1. beta-lead(II) oxide: PBEsol magnetic moment per atom 0.00 Bohr magnetons per atom